Simulation summary

Compound  Space group  Method  N_v*K* for holes (p = 10²⁰ cm⁻³, T = 600 K)
WTe2  Pnma  Boltzmann transport at a constant relaxation time (r2SCAN's bands fitted to HSE06's, with spin-orbit coupling)  1.8